diffusion Monte Carlo on cohesion (with LDA's fixed nodes, against r²SCAN) predicts that Na3ScBr6 (P-31c) has a correction by diffusion Monte Carlo to the cohesive energy of 0.05 eV per atom. DFT-r2SCAN predicts that the orthorhombic AgAsSe(011) surface (No. 62) has a surface energy of 0.3 J/m². DFT-r2SCAN gives the orthorhombic AuGa5Ti6(101) surface (No. 71) a surface energy of 1.8 J/m². r²SCAN+DMFT at 600 K with a fixed double counting gives triclinic Ge2Mn13 (No. 2) a magnetic ions' share of the states at the poorer edge of the gap by DMFT, taken as 0 if there is no gap or a wide band sets it of 0.00 % and a mean lasting moment of the Mn atoms by DMFT of 3.10 μB. DFT-r2SCAN gives the rhombohedral Al2O7Sb2Sr(10-11) surface (No. 155) a surface energy of 0.9 J/m². DFT-r2SCAN gives the orthorhombic B16Co5(100) surface (No. 51) (nonmagnetic calculation) a surface energy of 2.3 J/m². r²SCAN+DMFT at 600 K predicts that CaMnC (P4/nmm) (double counting: following, kelvin: 600) has a magnetic ions' share of the states at the poorer edge of the gap by DMFT, taken as 0 if there is no gap or a wide band sets it of 0.00 %. DFT-r2SCAN gives orthorhombic AlBa4O8Sb (No. 65) a density of 6.38 g/cm³, an energy above competing phases of -3 meV/atom and a cohesive energy of 5.42 eV/atom.